Calculated properties

Co2NiCaO6(11-20) (P-31m), no spin by r²SCAN+rVV10 (remark: perhaps lowered by a distortion) -> surface energy 1.7 J/m²
MnTa2B2(211) (P4/mbm) by DFT (r2SCAN) -> surface energy 3.3 J/m²